Computed values

Q: What does DD-PBE0 give for an interstitial O2 molecule in amorphous In-Ga-Zn oxide (In:Ga:Zn = 3:2:1) (Fermi level at the conduction band minimum, against O2 gas) (remark: a learned potential made the glass; not checked against measurements, and a related check on crystals missed; without dispersion)?
A: The std. dev. of E_form over sites bordering voids at charge 0 is 0.39 eV, the std. dev. of E_form over sites bordering voids at charge -1 is 0.28 eV and the std. dev. of E_form over sites bordering voids at charge -2 is 0.30 eV.

Task: estimate the r2SCAN meta-GGA result for an interstitially incorporated N2 molecule in amorphous InGaZnO4 prepared by melt quenching at 270 K/ps (εF at the CBM, chemical potential taken from N2 gas) (remark: a learned potential made the glass; not checked against measurements; without dispersion).
Answer: std. dev. of E_form over sites bordering voids at charge 0 0.31 eV

Q: What does HSE06 (relaxed in HSE06) give for one added water molecule (whole or as two hydroxyls) in amorphous In-Zn oxide (In:Zn = 1:3) (Fermi level at the conduction band minimum, against water vapour) (remark: a learned potential made the glass; not checked against measurements, and a related check on crystals missed; without dispersion; the sites that gave a value needn't be typical)?
A: The standard deviation over sites beside voids of the formation energy (charge 0, as a whole molecule) is 0.34 eV.

Task: estimate the DD-PBE0 result for interstitial H2 in amorphous In-Ga-O (In:Ga = 1:1) (εF at the CBM, chemical potential taken from H2 gas) (remark: a learned potential made the glass; not checked against measurements).
Answer: formation energy SD across sites bordering voids (H2 undissociated, charge state 0) 0.18 eV

Task: estimate the r2SCAN meta-GGA result for interstitial N2 in amorphous In-Zn-O (In:Zn = 1:1) (εF at the CBM, chemical potential taken from N2 gas) (remark: a learned potential made the glass; not checked against measurements; without dispersion).
Answer: std. dev. of E_form over sites bordering voids at charge 0 0.50 eV

Q: What does DD-PBE0 give for an interstitial O2 molecule in amorphous In-Ga-Zn oxide (In:Ga:Zn = 2:1:3) (Fermi level at the conduction band minimum, against O2 gas) (remark: a learned potential made the glass; not checked against measurements, and a related check on crystals missed; without dispersion)?
A: The std. dev. of E_form over sites bordering voids at charge 0 is 0.58 eV, the std. dev. of E_form over sites bordering voids at charge -1 is 0.40 eV and the std. dev. of E_form over sites bordering voids at charge -2 is 0.31 eV.

Task: estimate the HSE06 hybrid DFT result for a H2 molecule at an interstitial site in amorphous InGaZnO with an In:Ga:Zn ratio of 4:2:3 (εF at the CBM, chemical potential taken from H2 gas) (remark: a learned potential made the glass; not checked against measurements).
Answer: formation energy SD across sites bordering voids (H2 undissociated, charge state 0) 0.08 eV

Q: What does DD-PBE0 give for an interstitial H2 molecule in amorphous In-Ga-Zn oxide (In:Ga:Zn = 1:1:2) (Fermi level at the conduction band minimum, against H2 gas) (remark: a learned potential made the glass; not checked against measurements)?
A: The formation energy SD across sites bordering voids (H2 undissociated, charge state 0) is 0.15 eV.